Interstitial O in orthorhombic CaTiO3 (space group Pnma) was studied in HSE06 (remark: By its imaginary polar vibration the perfect crystal would distort at 0 K, and these numbers are for the undistorted form), where its transition level ε(2+/0) measured from the VBM equals 1.07 eV, its transition level ε(2+/0) measured down from the CBM equals 2.85 eV, its transition level ε(0/2-) measured from the VBM equals 2.76 eV and its transition level ε(0/2-) measured down from the CBM equals 1.16 eV.

N on S's site in Cd5OS4 (space group I-4m2) (site 4f at 0 0.5 0.66) was studied in r²SCAN with HSE06 band edges, where its transition level ε(0/-) measured from the VBM equals 0.81 eV and its transition level ε(0/-) measured down from the CBM equals 0.93 eV.

A S-on-Zn antisite (S_Zn) in Cd3ZnS4 (space group P-43m) was studied in r²SCAN with HSE06 band edges, where its unpaired-electron count n_unp at a net charge of +2 equals 0.00, its unpaired-electron count n_unp at a net charge of +1 equals 1, its unpaired-electron count n_unp at a net charge of 0 equals 0.00, its unpaired-electron count n_unp at a net charge of -1 equals 1 and its unpaired-electron count n_unp at a net charge of -2 equals 0.00.

Within r²SCAN+rVV10, Cd(H2PO3)2·H2O (space group P-1) is found to have a calculated electronic band gap of a single layer of 5.46 eV and a calculated lowest single-layer direct bandgap of 5.66 eV.